Calculated properties

- Si (space group Fd-3m), interstitial zinc atom at a pure-edge Lomer dislocation, Burgers vector 1/2⟨110⟩, line along ⟨110⟩, glide plane (001), core structure: 5/7 ring, one defect per 15.4 Å of line: HSE06 on r²SCAN geometries (remark: the same calculation in r2SCAN missed its lab check; the crystal between the cell's cores is strongly sheared) binding energy to the dislocation (positive if they attract, Fermi level 0.23 eV above the valence band) 0.86 eV, binding energy to the dislocation (positive if they attract, Fermi level 0.93 eV above the valence band) 1.48 eV
- a-Al2O3 (7.2 OH/nm²), reaction triazole → C2H2N3* + H* (by N-H scission; triazole = 1,2,4-triazole), lateral cell area 1.11 nm², under 10 Pa of gas: transition-state theory on rev-vdW-DF2//r²SCAN+rVV10 (remark: this method missed its lab check on sticking probabilities; includes a surface proton's move; one patch of a glass that a learned potential made; other bonds change too; the product can fall back, so it assumes a further step that takes 1 s; the slab has a lower form; with estimated vibrations) log10 of the net rate per site in s⁻¹, ignoring competing reactions (150 °C) -6.9, log10 of the net rate per site in s⁻¹, ignoring competing reactions (250 °C) -6.4, log10 of the net rate per site in s⁻¹, ignoring competing reactions (350 °C) -7.7, log10 of the net rate per site in s⁻¹, ignoring competing reactions (450 °C) -8.6
- amorphous oxide with a metal composition of In:Ga:Zn = 3:1:1, H atom (of a hydroxyl; nearest O at 0.993 and 1.65 Å; its O has Ga at 1.88 Å (which has 4 O), In at 2.36 Å (5 O)) at an O vacancy holding two H (charge +2; as one H on metal and a hydroxyl; the missing O was bonded to 3 In and 1 Ga; nearest metals Ga at 1.7 Å, In at 2.3 Å, In at 2.6 Å, In at 2.9 Å and In at 3.3 Å): r2SCAN meta-GGA (remark: such values missed their lab check, which had only other elements; a learned potential made the glass) quadrupole coupling C_Q of ²H 0.204 MHz, field-gradient asymmetry η 0.10
- low-density amorphous InGaZnO4 (mass density 4.75 g/cm³) containing an H_i defect, S4 (168-atom structural model): HSE06 hybrid DFT (remark: a learned potential made the glass; the activation energy is too high, to judge by measurements) long-range migration barrier from the deepest site (charge +1) 1.55 eV
- S substituting for one Ti atom at a depth of 4.0 Å in Al-terminated Al3Ti(110), relaxed S position: off-site: rev-vdW-DF2 (remark: this method missed its lab check on pure metals) substitution energy (S taken from gaseous H2S minus H2, Ti returned to solid Ti) 1.23 eV
- MgO, Ge interstitial (Ge_i), in the lowest-energy configuration along its migration path: r2SCAN meta-GGA (remark: not checked against measurements) lowest principal value of the elastic dipole (positive if it expands the crystal) (charge +2, Fermi level at the valence band top) 27.7 eV, middle principal value of the elastic dipole (positive if it expands the crystal) (charge +2, Fermi level at the valence band top) 27.7 eV, highest principal value of the elastic dipole (positive if it expands the crystal) (charge +2, Fermi level at the valence band top) 40.0 eV
- Ir(211) with adsorbed C2H5: rev-vdW-DF2 (remark: this method missed its lab check) formation energy (against CH4(g) and H2(g)) 0.29 eV
- gaseous P(SH), name: (sulfanyl)phosphorus: ωB97M-V//ωB97X-D3(BJ) (remark: not checked against measurements) anion vertical detachment energy 1.38 eV
- a-SiO2 (4.1 OH/nm²), reaction Mo(cht)(CO)3 → Mo(cht)(CO)2* + CO (Mo(cht)(CO)3 = tricarbonyl(cycloheptatriene)molybdenum), 1.45 nm² surface unit cell: rev-vdW-DF2//r²SCAN+rVV10 (remark: r2SCAN+rVV10 missed its lab check on barriers; one patch of a glass that a learned potential made; the slab has a lower form) activation barrier (from the adsorbed state) 1.86 eV, transition-state energy (relative to the separated reactants) 0.83 eV
- bixbyite In2O3 (space group Ia-3), C on O's site next to interstitial H, charge -1, C1 symmetry, local vibrational mode: the 2nd highest of 4, a bend or wag of H across its bond to C: RPBE at r²SCAN's lattice harmonic wavenumber 907 cm-1
- conversion of one RuCl4(g) with 2 CH3OH(g) to Ru(s), releasing 2 HCHO(g) and 4 HCl(g): optB88-vdW//rev-vdW-DF2 (remark: this method missed its lab check, putting depositions too far uphill) electronic reaction energy 0.59 eV, reaction free energy with each gas at 1 bar (200 °C) -1.73 eV, reaction free energy with each gas at 1 bar (300 °C) -2.11 eV, reaction free energy with each gas at 1 bar (400 °C) -2.49 eV
- tetragonal (P42/nmc) ZrO2 with uncompensated O vacancies on 1.56% of the O sites, epitaxially constrained to the polar phase's -2% biaxially strained (111) plane, in its own most stable orientation, Zr32O63 cell: GGA-PBEsol (remark: the same calculation in r2SCAN+rVV10 missed its lab check) mean static permittivity (at fixed strain) 51.9, static permittivity normal to the film (at fixed strain, with its fourfold axis at about 55° to the film's normal) 73.3, lowest principal static permittivity (at fixed strain) 19.6, middle principal static permittivity (at fixed strain) 42.9, highest principal static permittivity (at fixed strain) 93.3
- dissociative electron capture by P(SH) to form P + SH⁻ in the gas phase: B2GP-PLYP-D3(BJ)//ωB97X-D3(BJ) (remark: not checked against measurements; a ground state's spin is unsure) thermochemical threshold energy at 0 K 0.48 eV
- gaseous Al(NCO)⁺, doublet, cation of: (isocyanato)aluminium: ωB97X-D3(BJ) Al-N distance 1.684 Å
- 3C-SiC (F-43m) with Ge on 3.12% of the Si sites (1.5×10²¹ cm⁻³), periodic array of neutral dopants, at the undoped r2SCAN lattice, no spin-orbit coupling: LAK on r²SCAN geometries (remark: not checked against measurements) shift of the valence band edge on doping (aligned at the host's cores) 0.012 eV, spectral weight kept by the valence band edge 99 %, share of the valence band edge on Ge 1.4 %, shift of the conduction band edge on doping (aligned at the host's cores) 0.020 eV, spectral weight kept by the conduction band edge 99 %, share of the conduction band edge on Ge 2.5 %
- bare Mo(110), reaction [S]* + Mo(CO)6 → [S]Mo(CO)5* + CO at a full inhibitor layer of benzenethiol (bound by PhSH → C6H5* + S* + ½ H2; 2.0 per nm²), 1.54 nm² cell, gas at 10 Pa: transition-state theory on optB88-vdW//r²SCAN+rVV10 (remark: not checked against measurements; with estimated vibrations) Arrhenius activation energy of desorption of the gaseous product (250 °C) 1.40 eV, log10 of the rate constant of desorption of the gaseous product in s⁻¹ (250 °C) 5.5
- amorphous indium zinc oxide with an atomic In:Zn ratio of 1:1, In atom (neighbours O at 2.07, 2.12, 2.24, 2.29, 2.29 and 2.42 Å; nearest metal Zn at 3.14 Å; 4.12 Å from the defect) at an O vacancy (charge +1; the missing O was bonded to 1 In and 2 Zn; nearest metals Zn at 1.8 Å, In at 2.0 Å, Zn at 2.3 Å, Zn at 3.4 Å and Zn at 3.5 Å): LAK on r²SCAN geometries (remark: not checked against measurements; a learned potential made the glass; the isotropic part lacks core polarization; this form is never the stable one in HSE06) isotropic ¹¹⁵In hyperfine coupling 19.1 MHz, principal ¹¹⁵In hyperfine value (smallest in size) 17.2 MHz, principal ¹¹⁵In hyperfine value (middle in size) 17.3 MHz, principal ¹¹⁵In hyperfine value (largest in size) 22.8 MHz
- amorphous HfO2 with 6.7 OH per nm², reaction O-H* + Ta(NMe2)5 → O-Ta(NMe2)4* + HNMe2 (first ligand exchange), 1.19 nm² cell: RPBE//r²SCAN+rVV10 (remark: r2SCAN+rVV10 missed its lab check on barriers; a barrierless path may exist; a more strongly bound state lies off this path; one patch of a glass that a learned potential made) activation barrier (from the adsorbed state) 1.13 eV
- CH3CH2OH* → CH3CHOH* + H* on Cu(111): rev-vdW-DF2 (remark: this method missed its lab check) activation barrier from the adsorbed reactant 1.32 eV, energy of the transition state relative to the gas-phase reactant 0.84 eV
- freestanding (100)-oriented antipolar Pbca ZrO2 thin film with a thickness of 6 cation layers, indexed to lattice parameters 10.1, 5.3 and 5.1 Å, clean slab with relaxed in-plane lattice vectors, areas of the bulk-truncated slab: r²SCAN on r²SCAN+rVV10 geometries (remark: not checked against measurements) surface energy (mean of both faces) 1.85 J/m2, energy relative to the bulk monoclinic (P21/c) phase 556.2 meV per cation, energy of the crystal that it was cut from relative to the bulk monoclinic (P21/c) phase 39.8 meV per cation, magnitude of the difference between its faces' vacuum levels 0.00 eV
- SiH3* → SiH2* + H* on the Si-terminated TaSi2(10-12) surface: rev-vdW-DF2 (remark: this method missed its lab check) activation barrier from the adsorbed reactant 0.17 eV
- cubic CeO2, Ta on the Ce site (Ta_Ce): r2SCAN meta-GGA Bader charge of the Ta atom (defect charge +1) 2.98 e
- β-Si3N4, C on the Si site (C_Si), charge +1, spin 1/2, about Cs symmetry, nucleus: Si with 4 N at 1.73 to 1.75 Å, 3.35 Å from the atom with the most spin, mean of 2 alike: DD-PBE0 on HSE06 geometries net spin on the atom (in its Voronoi cell) 0.000 electrons
- SiO2 on Si0.75Ge0.25(001) strained to the silicon lattice, Si dangling bond (backed by two Si and one Ge, a centre of the Pb family) near the interface, 0.9 Å into the Si0.75Ge0.25 from interface 1, total charge 0, reaction: Si-H → bare Si + H in a nearby bond: r2SCAN meta-GGA (remark: one path at one site in one model; more than one step, with one saddle converged; the products have a lower arrangement; only H's modes are counted; the same calculation in HSE06 missed its lab check) zero-point correction to the forward barrier (with hydrogen) -0.061 eV, zero-point correction to the forward barrier (with deuterium) -0.043 eV, zero-point correction to the reverse barrier (with hydrogen) -0.068 eV, zero-point correction to the reverse barrier (with deuterium) -0.048 eV, zero-point correction to the reaction energy (with hydrogen) 0.007 eV, zero-point correction to the reaction energy (with deuterium) 0.005 eV
- two-atom system of uncharged Li and Nb in free space, lowest-energy state found, with respect to the isolated atoms: scalar-relativistic Hartree-Fock (remark: not checked against measurements) interaction energy (1.4 Å apart) 7.169 eV, interaction energy (1.5 Å apart) 5.124 eV, interaction energy (1.6 Å apart) 3.668 eV, interaction energy (1.8 Å apart) 1.874 eV, interaction energy (2 Å apart) 0.942 eV, interaction energy (2.2 Å apart) 0.486 eV
- wurtzite AlN (0001) film sandwiched between short-circuited SrO-terminated SrIrO3(001) electrodes, 8-cation-plane slab, perovskite SrIrO3 (cubic phase) strained in plane to fit the ferroelectric, abrupt interfaces, no domain walls: PBEsol with a finer k-mesh on r²SCAN+rVV10 geometries (remark: the same calculation in r2SCAN+rVV10 missed its lab check; an electrode reconstructed; carriers spilled into the film in r2SCAN+rVV10, so barriers and fields reflect a pinned band edge, not the interface; includes any change in the interface's bonding) change in the electron barrier on polarization switching (pointing away from the electrode minus toward it) 2.74 eV
- hcp Os (30-32)[1-210] symmetric tilt boundary: PBEsol + SOC + Landauer transport (remark: the same calculation in r2SCAN missed its lab check) specific resistance 1.07 fΩ m², mean electron reflection probability 56.4 %, Landauer conductance per area 0.5284 ×10¹⁵ S/m²
- GaN(0001), with NH2 on three in four of the top Ga atoms and NH3 on the rest, after replacing 5.7 NH2 per nm² by F, 1.05 nm² cell: HSE06//r²SCAN+rVV10 (remark: the polar slab has an unscreened field) highest occupied level of the slab's upper half (relative to vacuum) -6.82 eV, lowest unoccupied level of the slab's upper half (relative to vacuum) -2.66 eV
- two-atom system of uncharged Pd and Os in free space, collision: head-on, energy: CM frame, electronic state: lowest found: scalar-relativistic ωB97M-V (remark: not checked against measurements) distance of closest approach (at 300 eV) 0.962 Å, distance of closest approach (at 1000 eV) 0.733 Å, distance of closest approach (at 3000 eV) 0.539 Å
- gas-phase dissociation SeCl(OMe) → Se(OMe) + Cl: r²SCAN-D4//ωB97X-D3(BJ) (remark: not checked against measurements) bond dissociation energy at 0 K 2.69 eV
- Ni4YB (space group P6/mmm): GGA-PBEsol (remark: not checked against measurements) product ρλ of resistivity and mean free path (constant mean free path, along a) 23.7 ×10⁻¹⁶ Ω m², product ρλ of resistivity and mean free path (constant mean free path, along c) 9.03 ×10⁻¹⁶ Ω m², product ρλ of resistivity and mean free path (constant mean free path, averaged over directions) 15.4 ×10⁻¹⁶ Ω m²
- the gas-phase ion-pair formation e⁻ + CFBrI2 → CFBrI⁺ + I⁻ + e⁻: r²SCAN-D4//ωB97X-D3(BJ) (remark: not checked against measurements) thermochemical threshold energy at 0 K 6.49 eV